Relaxed structures from a DFT study of these cases:
- a regular Sn-Al bond with added F near the interface of amorphous Al2O3 on SnO(001)
- a regular Sn-Al bond near the interface of amorphous Al2O3 on SnO(001)

They can include metastable forms and reference structures, such as a clean host or a free molecule. Learned potentials proposed many of the starting structures, and made any amorphous part.

A periodic cell (Al50FO123Sn48, net moment 1 μB), relaxed in HSE06+D3(BJ):
222
Lattice="10.7281 0 0 0 10.7281 0 0 0 28.4067" pbc="T T T"
Sn 7.057 1.973 1.687
Sn 1.717 2.095 1.727
Sn 4.492 4.667 1.683
Sn 9.909 4.77 1.663
Sn 7.109 7.385 1.67
Sn 9.668 10.147 1.683
Sn 1.784 7.522 1.875
Sn 4.26 10.034 1.892
O 8.513 3.377 2.698
O 0.269 0.811 2.823
O 5.875 5.966 2.843
O 3.19 6.103 2.796
O 8.561 6.062 2.817
O 5.668 8.643 2.838
O 5.622 0.6 2.877
O 5.828 3.281 2.915
O 3.149 3.409 2.917
O 0.528 6.19 2.904
O 8.362 8.75 2.873
O 0.309 8.87 2.854
O 2.933 0.732 2.963
O 8.298 0.712 2.961
O 0.458 3.492 2.952
O 2.986 8.756 3.173
Sn 7.21 4.668 3.948
Sn 9.734 2.108 3.986
Sn 1.825 4.769 4.032
Sn 9.765 7.446 3.994
Sn 7.021 10.044 4.025
Sn 4.404 2.036 4.052
Sn 4.479 7.313 4.052
Sn 1.569 10.187 4.089
Sn 7.111 1.916 6.435
Sn 4.349 9.993 6.444
Sn 1.764 2.035 6.454
Sn 4.538 4.615 6.457
Sn 9.912 4.689 6.473
Sn 7.161 7.268 6.464
Sn 1.756 7.38 6.483
Sn 9.715 10.009 6.462
O 0.332 0.693 7.515
O 8.551 3.273 7.49
O 3.194 6.016 7.526
O 5.715 8.595 7.52
O 5.689 0.547 7.568
O 3.01 0.657 7.606
O 5.87 3.225 7.646
O 3.19 3.333 7.611
O 5.887 5.908 7.647
O 0.332 8.732 7.632
O 8.367 0.589 7.664
O 0.505 3.379 7.674
O 8.575 5.966 7.651
O 0.511 6.074 7.697
O 8.403 8.625 7.657
O 3.033 8.701 7.697
Sn 4.444 1.933 8.744
Sn 9.788 1.963 8.68
Sn 7.224 4.569 8.744
Sn 4.464 7.302 8.695
Sn 7.015 9.957 8.733
Sn 1.683 10.078 8.74
Sn 1.868 4.69 8.764
Sn 9.811 7.355 8.784
Sn 9.918 4.218 10.94
Sn 6.906 7.203 11.019
Sn 9.861 10.233 10.973
Sn 1.91 1.954 11.12
Sn 4.721 4.457 11.146
Sn 2.153 7.21 11.051
Sn 7.157 1.717 11.163
Sn 4.357 9.931 11.174
O 0.403 0.738 12.149
O 8.652 2.998 12.163
O 8.822 5.585 12.159
O 3.417 5.888 12.176
O 5.655 8.498 12.207
O 0.21 8.872 12.225
O 5.748 0.435 12.324
O 3.323 3.206 12.285
O 0.601 3.357 12.348
O 8.223 8.261 12.318
O 8.44 0.339 12.363
O 3.062 0.552 12.355
O 5.988 3.111 12.387
O 6.059 5.805 12.39
O 0.857 6.192 12.403
Sn 9.894 7.213 12.47
O 3.017 8.576 12.462
Sn 7.381 4.453 13.449
Sn 2.006 4.584 13.419
Sn 7.101 9.782 13.445
Sn 4.524 1.834 13.521
Sn 9.934 1.903 13.489
Sn 4.526 7.192 13.533
Sn 1.689 9.978 13.481
F 9.769 7.117 14.527
O 10.512 4.551 15.702
Al 10.428 6.476 16.002
O 1.53 6.233 16.121
O 3.094 8.78 16.47
Al 1.386 4.517 16.61
O 0.123 8.154 16.746
O 2.591 3.423 17.016
O 8.961 6.01 17.006
Al 1.901 7.695 17.012
Al 9.564 4.345 17.185
O 8.899 0.008 17.374
O 0.557 1.595 17.378
Al 3.878 9.757 17.637
O 8.654 2.941 17.656
O 5.823 4.004 17.742
Al 9.883 9.252 17.709
O 3.39 0.671 17.939
Al 2.19 1.972 17.851
Al 9.701 1.482 17.958
O 8.325 8.503 18.035
O 5.668 9.379 18.029
O 0.317 4.69 18.128
Al 7.35 10.181 18.251
Al 6.977 2.95 18.449
O 4.384 6.665 18.545
Al 8.373 6.813 18.456
O 1.75 7.083 18.711
O 6.726 1.206 18.762
O 6.77 6.607 18.977
Al 5.551 7.878 19.029
Al 5.75 5.117 19.08
O 3.072 9.295 19.157
O 10.721 9.407 19.272
Al 0.517 5.905 19.44
O 9.596 1.202 19.675
O 2.224 1.934 19.714
O 9.477 6.166 19.657
Al 3.249 6.151 19.752
Al 3.027 0.261 19.863
O 7.093 4.057 19.869
Al 1.6 8.559 19.986
O 7.691 10.088 20.029
O 1.91 5.001 20.249
Al 6.433 0.754 20.525
O 4.575 5.127 20.482
Al 9.552 10.059 20.514
O 4.57 0.574 20.697
O 0.561 7.264 20.833
O 5.692 8.376 20.752
Al 2.106 3.29 20.85
Al 9.995 1.996 21.143
O 3.006 7.344 21.088
O 1.905 9.984 21.13
Al 9.422 6.665 21.424
O 8.947 8.448 21.367
O 6.255 2.27 21.478
O 0.578 3.046 21.625
Al 7.254 3.86 21.633
Al 7.235 8.986 21.579
O 3.567 3.15 21.846
O 10.078 0.376 21.895
O 8.856 3.127 21.874
Al 4.629 1.779 22.01
O 7.877 5.783 21.955
Al 4.472 7.905 21.962
Al 1.497 6.413 22.127
O 6.853 10.656 22.151
Al 4.345 4.822 22.269
O 10.591 5.572 22.394
O 4.992 6.469 22.772
Al 2.104 9.461 22.784
O 2.637 5.271 22.945
Al 10.116 3.89 22.959
O 3.863 9.198 23.004
O 6.014 4.3 23.051
O 6.899 8.216 23.134
Al 6.73 6.327 23.181
O 1.502 7.829 23.274
Al 10.506 0.552 23.615
O 4.394 1.06 23.595
Al 7.376 0.593 23.656
O 10.505 2.282 23.949
O 1.373 10.592 23.878
O 7.289 2.249 24.167
O 8.934 10.662 24.154
O 9.122 4.377 24.375
Al 4.668 9.96 24.394
Al 5.861 3.327 24.715
O 3.997 3.649 24.686
Al 2.662 4.805 24.672
O 7.141 6.608 24.881
Al 6.927 8.417 24.934
O 6.411 10.377 24.861
Al 1.456 7.422 24.979
Al 3.733 1.805 25.129
O 1.077 4.281 25.234
O 5.135 8.388 25.291
Al 8.388 2.97 25.454
O 2.894 6.413 25.453
O 10.677 6.696 25.491
Al 0.493 2.531 25.589
O 2.091 1.812 25.726
Al 10.09 5.005 25.729
O 3.602 10.598 25.664
O 1.437 8.887 25.847
Al 1.684 10.704 25.835
O 5.292 2.016 25.925
O 6.982 4.005 25.932
Al 9.078 10.57 25.935
O 10.682 0.555 25.956
O 8.465 8.834 26.045
Al 4.322 7.193 26.337
Al 7.063 5.689 26.377
Al 6.313 0.718 26.459
O 8.017 1.152 26.461
O 9.857 3.295 26.474
Al 9.592 7.529 26.687
O 8.772 5.952 26.88
O 5.548 6.204 27.023
Al 3.874 9.978 27.424
O 3.423 8.224 27.468
Al 1.592 8.674 27.64
O 5.516 10.484 27.618
O 2.12 10.395 27.707
O 10.663 8.143 27.899

A periodic cell (Al50FO123Sn48, net moment 1 μB), relaxed in r2SCAN+rVV10:
222
Lattice="10.7281 0 0 0 10.7281 0 0 0 28.4067" pbc="T T T"
Sn 10.22 4.758 1.451
Sn 7.158 7.524 1.516
Sn 7.171 1.98 1.611
Sn 9.779 10.149 1.592
Sn 1.939 2.013 1.714
Sn 4.661 4.664 1.677
Sn 1.912 7.464 1.827
Sn 4.319 10.063 1.895
O 8.761 6.158 2.364
O 8.777 3.42 2.486
O 0.404 0.738 2.761
O 5.732 0.677 2.807
O 6.076 6.04 2.789
O 3.35 6.054 2.782
O 5.713 8.702 2.829
O 0.371 8.801 2.758
O 8.412 8.794 2.78
O 8.412 0.762 2.891
O 0.691 3.409 2.852
O 3.396 3.365 2.907
O 6.123 3.362 2.945
O 0.668 6.102 2.855
O 3.055 0.694 3.09
O 3.041 8.702 3.166
Sn 7.543 4.781 3.629
Sn 9.834 7.407 3.843
Sn 9.898 2.107 3.891
Sn 1.967 4.708 4.018
Sn 7.134 10.084 3.992
Sn 4.595 2.043 4.101
Sn 4.586 7.324 4.06
Sn 1.629 10.113 4.097
F 6.822 4.381 5.604
Sn 1.796 1.946 6.548
Sn 7.131 1.886 6.523
Sn 4.517 4.551 6.534
Sn 9.861 4.596 6.495
Sn 7.143 7.22 6.509
Sn 1.807 7.284 6.534
Sn 9.748 9.97 6.524
Sn 4.409 9.93 6.551
O 0.391 0.603 7.621
O 8.538 3.217 7.625
O 0.388 8.641 7.628
O 5.759 8.553 7.639
O 5.743 0.495 7.682
O 3.065 0.559 7.697
O 3.143 3.232 7.75
O 5.818 3.165 7.743
O 0.466 3.284 7.692
O 3.146 5.945 7.693
O 5.836 5.887 7.709
O 8.533 5.909 7.653
O 0.479 5.956 7.661
O 3.087 8.616 7.75
O 8.44 8.58 7.686
O 8.436 0.534 7.759
Sn 9.822 1.905 8.807
Sn 7.195 4.543 8.793
Sn 1.814 4.605 8.83
Sn 4.477 7.236 8.835
Sn 9.832 7.266 8.796
Sn 7.083 9.902 8.829
Sn 1.712 9.963 8.813
Sn 4.458 1.861 8.86
Sn 1.794 1.789 11.274
Sn 7.128 1.797 11.348
Sn 9.923 4.444 11.253
Sn 4.614 4.483 11.3
Sn 1.897 7.206 11.296
Sn 7.12 7.188 11.31
Sn 9.738 9.919 11.289
Sn 4.382 9.848 11.383
O 0.341 0.504 12.376
O 3.242 3.123 12.359
O 8.577 3.144 12.411
O 3.262 5.83 12.396
O 8.617 5.831 12.38
O 0.583 5.853 12.425
O 0.374 8.532 12.373
O 8.383 0.446 12.531
O 3.02 0.471 12.534
O 5.713 0.461 12.495
O 0.535 3.162 12.464
O 5.946 5.813 12.502
O 5.765 8.512 12.484
O 5.895 3.143 12.567
O 3.068 8.508 12.629
O 8.446 8.489 12.557
Sn 9.88 7.159 13.362
Sn 1.942 4.447 13.526
Sn 9.853 1.837 13.635
Sn 7.267 4.48 13.646
Sn 4.444 1.822 13.67
Sn 4.497 7.138 13.704
Sn 1.677 9.896 13.667
Sn 7.066 9.859 13.669
O 10.472 4.569 15.612
Al 10.396 6.531 15.88
O 1.504 6.262 16.051
O 3.084 8.806 16.407
Al 1.365 4.534 16.519
O 0.1 8.204 16.657
O 8.932 6.066 16.911
Al 1.88 7.722 16.942
O 2.591 3.497 17.037
Al 9.52 4.391 17.09
O 8.88 0.056 17.297
O 0.557 1.628 17.3
O 8.623 2.976 17.564
Al 9.865 9.302 17.626
Al 3.862 9.796 17.573
O 5.8 4.047 17.661
Al 2.182 2.014 17.807
O 3.384 0.712 17.886
Al 9.689 1.532 17.868
O 0.274 4.711 18.044
O 8.305 8.548 17.959
O 5.645 9.413 17.969
Al 7.326 10.222 18.169
Al 6.953 2.983 18.364
Al 8.351 6.855 18.376
O 4.359 6.694 18.481
O 1.718 7.11 18.643
O 6.695 1.241 18.688
O 6.75 6.645 18.915
Al 5.73 5.15 19.011
Al 5.524 7.912 18.968
O 3.048 9.322 19.095
O 10.701 9.442 19.2
Al 0.487 5.918 19.357
O 9.574 1.254 19.591
O 9.447 6.194 19.584
O 2.19 1.949 19.673
Al 3.223 6.165 19.684
Al 3.005 0.284 19.811
O 7.08 4.086 19.794
Al 1.568 8.584 19.921
O 7.668 10.125 19.959
O 1.88 5.019 20.184
O 4.56 5.155 20.428
Al 9.525 10.092 20.439
Al 6.417 0.789 20.458
O 4.552 0.59 20.647
O 5.667 8.406 20.699
Al 2.084 3.314 20.802
O 0.531 7.287 20.773
O 2.98 7.361 21.028
Al 9.97 2.042 21.065
O 1.875 10.006 21.08
O 8.928 8.482 21.301
O 6.232 2.306 21.417
Al 9.403 6.695 21.358
Al 7.214 9.013 21.526
O 0.561 3.067 21.597
Al 7.234 3.897 21.564
O 10.044 0.417 21.823
O 3.548 3.175 21.8
O 8.835 3.161 21.827
O 7.851 5.815 21.891
Al 4.441 7.929 21.905
Al 4.611 1.8 21.962
Al 1.469 6.439 22.073
O 6.845 10.689 22.099
Al 4.327 4.851 22.221
O 10.565 5.598 22.351
O 4.972 6.501 22.732
Al 2.079 9.493 22.739
Al 10.094 3.916 22.927
O 2.612 5.295 22.897
O 6.003 4.33 23.008
O 3.84 9.223 22.959
Al 6.716 6.35 23.141
O 6.898 8.244 23.092
O 1.473 7.858 23.227
Al 10.488 0.585 23.533
Al 7.377 0.613 23.611
O 4.376 1.082 23.553
O 1.348 10.624 23.843
O 10.477 2.303 23.931
O 7.279 2.271 24.122
O 8.94 10.682 24.124
O 9.102 4.407 24.347
Al 4.655 9.981 24.351
O 3.984 3.677 24.645
Al 2.641 4.828 24.628
Al 5.852 3.356 24.671
O 7.141 6.629 24.848
O 6.404 10.4 24.821
Al 1.43 7.45 24.934
Al 6.925 8.442 24.897
Al 3.721 1.834 25.092
O 1.059 4.3 25.202
O 5.127 8.405 25.245
Al 8.376 2.984 25.424
O 2.873 6.442 25.408
O 10.654 6.722 25.465
Al 0.474 2.541 25.578
O 3.591 10.614 25.633
O 2.083 1.837 25.7
Al 10.078 5.026 25.705
Al 1.67 0.002 25.813
O 1.412 8.912 25.816
O 5.282 2.037 25.886
O 6.969 4.023 25.901
Al 9.085 10.6 25.914
O 10.68 0.593 25.983
O 8.463 8.861 26.03
Al 7.052 5.707 26.347
Al 4.31 7.21 26.289
Al 6.308 0.742 26.421
O 8.011 1.186 26.419
O 9.838 3.321 26.456
Al 9.582 7.55 26.679
O 8.756 5.973 26.877
O 5.529 6.218 26.988
O 3.425 8.248 27.427
Al 3.873 10.004 27.394
Al 1.597 8.681 27.606
O 5.521 10.503 27.589
O 2.117 10.405 27.691
O 10.675 8.135 27.899

A periodic cell (Al50FO123Sn48, charge +1), relaxed in r2SCAN+rVV10:
222
Lattice="10.7281 0 0 0 10.7281 0 0 0 28.4067" pbc="T T T"
Sn 7.111 1.74 1.544
Sn 4.414 4.615 1.546
Sn 10.194 4.736 1.534
Sn 7.123 7.532 1.533
Sn 9.781 10.104 1.627
Sn 1.864 1.956 1.691
Sn 1.824 7.438 1.839
Sn 4.294 9.944 1.862
O 8.729 3.39 2.559
O 5.911 5.913 2.628
O 8.604 6.072 2.624
O 5.721 0.545 2.769
O 0.388 0.72 2.803
O 6.009 3.202 2.77
O 0.632 3.399 2.85
O 3.233 5.993 2.758
O 5.711 8.585 2.841
O 0.358 8.789 2.825
O 8.415 8.75 2.819
O 8.396 0.717 2.932
O 3.316 3.3 2.895
O 0.562 6.099 2.911
O 3.04 0.625 3.023
O 3.025 8.639 3.18
Sn 7.323 4.639 3.269
Sn 9.865 2.053 3.951
Sn 1.926 4.657 4.04
Sn 9.812 7.414 3.968
Sn 7.119 10.027 4.031
Sn 4.52 1.944 4.051
Sn 4.499 7.259 4.061
Sn 1.637 10.087 4.124
F 7.369 4.62 5.221
Sn 1.843 1.922 6.544
Sn 7.21 1.892 6.515
Sn 4.609 4.552 6.516
Sn 9.99 4.62 6.51
Sn 1.841 7.277 6.543
Sn 7.205 7.276 6.513
Sn 4.423 9.913 6.547
Sn 9.773 9.982 6.542
O 5.777 0.524 7.603
O 0.413 0.599 7.614
O 8.644 3.258 7.591
O 3.261 5.907 7.609
O 8.633 5.958 7.612
O 0.404 8.638 7.609
O 5.774 8.575 7.642
O 3.093 0.538 7.697
O 8.457 0.58 7.746
O 3.267 3.219 7.658
O 5.949 3.206 7.709
O 0.586 3.275 7.707
O 5.947 5.895 7.667
O 0.591 5.958 7.723
O 8.459 8.629 7.715
O 3.098 8.583 7.752
Sn 4.535 1.871 8.825
Sn 9.884 1.93 8.814
Sn 1.937 4.59 8.828
Sn 7.303 4.578 8.787
Sn 4.533 7.22 8.823
Sn 9.882 7.283 8.819
Sn 7.102 9.942 8.836
Sn 1.739 9.951 8.825
Sn 1.857 1.792 11.293
Sn 4.689 4.49 11.316
Sn 10.006 4.464 11.261
Sn 1.946 7.211 11.311
Sn 7.164 7.218 11.319
Sn 9.769 9.94 11.301
Sn 7.186 1.826 11.36
Sn 4.411 9.859 11.402
O 8.68 5.86 12.342
O 0.38 0.517 12.369
O 3.32 3.123 12.36
O 8.658 3.175 12.403
O 3.329 5.832 12.388
O 0.644 5.865 12.442
O 0.403 8.542 12.358
O 5.751 0.484 12.475
O 8.421 0.474 12.539
O 0.617 3.171 12.465
O 6.013 5.836 12.507
O 5.79 8.534 12.489
O 3.06 0.47 12.56
O 5.975 3.163 12.593
O 3.095 8.507 12.644
O 8.475 8.514 12.565
Sn 9.92 7.178 13.365
Sn 2.012 4.457 13.543
Sn 9.914 1.86 13.645
Sn 4.506 1.835 13.688
Sn 7.345 4.51 13.65
Sn 4.542 7.148 13.718
Sn 1.706 9.898 13.685
Sn 7.099 9.886 13.678
O 10.479 4.575 15.61
Al 10.399 6.536 15.889
O 1.505 6.267 16.058
O 3.075 8.813 16.4
Al 1.358 4.543 16.542
O 0.094 8.21 16.655
O 8.927 6.071 16.904
O 2.584 3.499 17.038
Al 1.875 7.729 16.95
Al 9.51 4.393 17.083
O 8.864 0.059 17.292
O 0.539 1.64 17.293
O 8.607 2.981 17.552
Al 9.849 9.304 17.624
Al 3.847 9.802 17.575
O 5.786 4.054 17.652
Al 2.164 2.018 17.808
O 3.367 0.718 17.887
Al 9.672 1.536 17.862
O 0.259 4.716 18.048
O 8.289 8.551 17.954
O 5.627 9.417 17.969
Al 7.308 10.226 18.168
Al 6.936 2.987 18.356
Al 8.333 6.857 18.37
O 4.336 6.7 18.479
O 1.698 7.113 18.647
O 6.678 1.245 18.685
O 6.731 6.646 18.907
Al 5.71 5.152 19.005
Al 5.507 7.914 18.965
O 3.021 9.327 19.09
O 10.679 9.446 19.2
Al 0.465 5.925 19.362
O 9.552 1.262 19.584
O 9.425 6.197 19.583
O 2.167 1.954 19.674
Al 3.203 6.17 19.684
Al 2.983 0.289 19.81
O 7.058 4.087 19.79
Al 1.544 8.59 19.921
O 7.647 10.13 19.958
O 1.857 5.026 20.193
O 4.54 5.159 20.427
Al 9.501 10.095 20.436
Al 6.395 0.794 20.454
O 4.531 0.594 20.646
O 5.648 8.405 20.699
Al 2.061 3.317 20.805
O 0.507 7.292 20.775
O 2.956 7.364 21.03
Al 9.945 2.052 21.056
O 1.853 10.012 21.082
O 8.905 8.487 21.304
O 6.213 2.309 21.421
Al 9.38 6.701 21.357
Al 7.191 9.016 21.526
O 0.538 3.068 21.604
Al 7.212 3.902 21.56
O 10.016 0.426 21.816
O 3.526 3.18 21.804
O 8.811 3.165 21.831
O 7.828 5.818 21.893
Al 4.419 7.93 21.901
Al 4.589 1.805 21.958
Al 1.448 6.441 22.07
O 6.82 10.691 22.101
Al 4.305 4.856 22.218
O 10.542 5.603 22.355
O 4.948 6.506 22.736
Al 2.055 9.495 22.738
Al 10.07 3.921 22.925
O 2.59 5.3 22.901
O 5.981 4.334 23.013
O 3.817 9.223 22.96
Al 6.692 6.353 23.141
O 6.875 8.248 23.097
O 1.451 7.861 23.229
Al 10.464 0.595 23.518
Al 7.358 0.62 23.606
O 4.356 1.087 23.554
O 1.318 10.627 23.846
O 10.45 2.307 23.943
O 7.259 2.273 24.135
O 8.922 10.692 24.128
Al 4.636 9.989 24.338
O 9.083 4.414 24.355
Al 2.619 4.831 24.627
Al 5.832 3.362 24.671
O 3.963 3.682 24.654
O 6.384 10.406 24.822
O 7.107 6.632 24.854
Al 1.415 7.453 24.932
Al 6.904 8.446 24.897
Al 3.699 1.845 25.087
O 1.041 4.304 25.216
O 5.107 8.418 25.267
Al 8.358 2.997 25.425
O 2.858 6.443 25.414
O 10.642 6.727 25.482
Al 0.451 2.544 25.585
O 3.565 10.61 25.622
O 2.063 1.838 25.702
Al 10.064 5.031 25.707
Al 1.643 0.01 25.799
O 1.384 8.918 25.818
O 5.256 2.04 25.891
O 6.945 4.029 25.912
Al 9.065 10.609 25.913
O 10.66 0.598 26.012
O 8.444 8.868 26.039
Al 4.293 7.205 26.293
Al 6.283 0.741 26.41
O 7.986 1.183 26.438
Al 7.034 5.714 26.352
O 9.817 3.33 26.468
Al 9.564 7.558 26.682
O 8.734 5.985 26.89
O 5.521 6.234 27.026
O 3.393 8.237 27.434
Al 3.853 9.991 27.353
Al 1.572 8.69 27.594
O 5.486 10.526 27.606
O 2.11 10.405 27.702
O 10.653 8.144 27.918

A periodic cell (Al50FO123Sn48, charge -1), relaxed in r2SCAN+rVV10:
222
Lattice="10.7281 0 0 0 10.7281 0 0 0 28.4067" pbc="T T T"
Sn 7.197 1.992 1.612
Sn 4.57 4.696 1.632
Sn 10.018 4.747 1.57
Sn 7.098 7.421 1.587
Sn 9.72 10.134 1.613
Sn 1.885 2.069 1.674
Sn 1.79 7.492 1.828
Sn 4.301 10.074 1.853
O 8.579 6.065 2.624
O 0.405 0.755 2.699
O 8.68 3.375 2.658
O 3.207 6.102 2.743
O 5.744 0.649 2.753
O 5.987 3.334 2.811
O 0.618 3.436 2.847
O 5.895 6.024 2.813
O 5.661 8.693 2.805
O 8.351 8.749 2.797
O 0.293 8.817 2.816
O 8.421 0.717 2.911
O 3.309 3.413 2.885
O 0.538 6.133 2.863
O 3.059 0.744 3.007
O 2.976 8.763 3.097
Sn 9.89 2.08 3.922
Sn 7.32 4.709 3.866
Sn 9.751 7.411 3.923
Sn 4.571 2.068 4.023
Sn 1.903 4.741 3.994
Sn 4.494 7.338 4.025
Sn 7.078 10.068 3.974
Sn 1.613 10.167 4.058
Sn 4.484 4.767 6.414
Sn 7.371 1.801 6.479
Sn 1.949 1.948 6.513
Sn 9.985 4.623 6.48
Sn 1.704 7.32 6.516
Sn 7.111 7.282 6.473
Sn 9.746 9.945 6.517
Sn 4.395 10.038 6.499
F 6.251 3.576 7.103
O 8.586 5.983 7.411
O 0.439 0.602 7.493
O 5.788 0.718 7.551
O 8.759 3.237 7.632
O 3.113 5.982 7.556
O 5.669 8.71 7.623
O 3.08 0.564 7.693
O 0.754 3.263 7.697
O 3.567 3.312 7.707
O 0.495 5.938 7.74
O 5.789 5.998 7.659
O 0.289 8.629 7.661
O 2.995 8.639 7.661
O 8.338 8.606 7.69
O 8.512 0.521 7.784
Sn 10.001 1.907 8.801
Sn 1.962 4.623 8.827
Sn 9.741 7.236 8.785
Sn 4.439 7.319 8.781
Sn 1.707 9.989 8.786
Sn 7.057 9.952 8.83
Sn 7.347 4.55 8.877
Sn 4.575 1.86 8.992
O 6.538 2.668 9.47
Sn 7.339 1.709 11.234
Sn 1.914 1.817 11.28
Sn 10.024 4.419 11.285
Sn 4.685 4.504 11.263
Sn 1.809 7.268 11.317
Sn 7.02 7.16 11.35
Sn 4.401 9.849 11.427
Sn 9.659 9.998 11.48
O 3.223 5.884 12.317
O 0.457 0.571 12.357
O 6.085 3.071 12.361
O 0.742 3.235 12.415
O 3.429 3.187 12.414
O 8.597 5.746 12.355
O 5.848 0.354 12.513
O 8.779 3.068 12.452
O 0.549 5.898 12.459
O 5.611 8.418 12.508
O 0.236 8.576 12.468
O 3.136 0.533 12.608
O 5.917 5.742 12.593
O 8.252 8.357 12.649
O 2.938 8.555 12.641
O 8.722 0.155 13.175
Sn 9.787 7.127 13.379
Sn 2.043 4.48 13.514
Sn 4.653 1.832 13.627
Sn 7.338 4.37 13.597
Sn 4.415 7.107 13.714
Sn 1.683 9.964 13.696
Sn 9.999 1.806 13.766
Sn 7.046 9.769 13.834
O 10.457 4.559 15.614
Al 10.365 6.515 15.866
O 1.474 6.257 16.059
O 3.054 8.798 16.421
Al 1.353 4.524 16.491
O 0.071 8.194 16.66
O 8.909 6.046 16.918
Al 1.846 7.716 16.938
O 2.561 3.483 17.047
Al 9.507 4.375 17.086
O 8.851 0.046 17.3
O 0.537 1.588 17.334
O 8.603 2.965 17.572
Al 9.838 9.293 17.62
Al 3.838 9.786 17.577
O 5.768 4.034 17.669
Al 2.158 2.001 17.814
O 3.365 0.702 17.901
Al 9.662 1.518 17.875
O 0.257 4.691 18.046
O 8.28 8.536 17.96
O 5.618 9.402 17.977
Al 7.298 10.208 18.162
Al 6.929 2.974 18.36
Al 8.328 6.841 18.373
O 4.339 6.678 18.485
O 1.696 7.101 18.646
O 6.67 1.231 18.687
O 6.729 6.634 18.92
Al 5.703 5.141 19.013
Al 5.501 7.9 18.968
O 3.028 9.31 19.103
O 10.672 9.432 19.199
Al 0.462 5.903 19.347
O 9.537 1.239 19.599
O 9.424 6.184 19.584
O 2.17 1.938 19.683
Al 3.196 6.157 19.682
Al 2.982 0.272 19.812
O 7.055 4.075 19.795
Al 1.539 8.575 19.917
O 7.639 10.111 19.955
O 1.853 5.012 20.192
O 4.532 5.142 20.43
Al 9.497 10.084 20.436
Al 6.392 0.778 20.454
O 4.529 0.576 20.65
O 5.641 8.393 20.7
Al 2.06 3.305 20.803
O 0.505 7.278 20.774
O 2.956 7.348 21.032
Al 9.945 2.028 21.068
O 1.847 9.995 21.081
O 8.903 8.473 21.301
O 6.206 2.294 21.416
Al 9.382 6.686 21.355
Al 7.188 9.002 21.521
O 0.536 3.056 21.596
Al 7.209 3.884 21.563
O 10.023 0.403 21.825
O 8.81 3.149 21.827
O 3.524 3.164 21.802
O 7.828 5.804 21.889
Al 4.416 7.918 21.906
Al 4.586 1.788 21.962
Al 1.446 6.426 22.068
O 6.823 10.679 22.094
Al 4.301 4.839 22.22
O 10.541 5.586 22.349
O 4.946 6.489 22.731
Al 2.052 9.478 22.738
Al 10.069 3.905 22.925
O 2.587 5.282 22.896
O 5.976 4.318 23.005
O 3.814 9.212 22.958
Al 6.691 6.339 23.136
O 6.868 8.232 23.086
O 1.448 7.844 23.225
Al 10.465 0.57 23.537
Al 7.352 0.598 23.608
O 4.348 1.071 23.553
O 1.326 10.61 23.842
O 10.453 2.289 23.926
O 7.251 2.257 24.114
O 8.914 10.666 24.12
O 9.074 4.391 24.341
Al 4.624 9.968 24.355
O 3.957 3.663 24.645
Al 2.614 4.815 24.628
Al 5.824 3.342 24.668
O 7.113 6.616 24.84
O 6.376 10.387 24.811
Al 1.401 7.438 24.934
Al 6.892 8.429 24.892
Al 3.695 1.817 25.095
O 1.03 4.287 25.196
O 5.095 8.39 25.237
Al 8.348 2.967 25.42
O 2.843 6.428 25.405
O 10.622 6.709 25.451
Al 0.447 2.529 25.574
O 3.565 10.605 25.637
O 2.056 1.825 25.698
Al 10.045 5.013 25.701
O 1.392 8.898 25.815
Al 1.647 10.714 25.82
O 5.258 2.024 25.883
O 6.943 4.008 25.894
Al 9.059 10.582 25.91
O 10.654 0.577 25.971
O 8.425 8.847 26.015
Al 7.022 5.693 26.34
Al 4.276 7.2 26.288
Al 6.286 0.728 26.414
O 7.988 1.175 26.402
O 9.811 3.307 26.448
Al 9.543 7.536 26.663
O 8.726 5.956 26.856
O 5.496 6.199 26.966
O 3.394 8.234 27.428
Al 3.848 9.99 27.415
Al 1.561 8.667 27.616
O 5.508 10.472 27.565
O 2.084 10.394 27.686
O 10.626 8.138 27.87
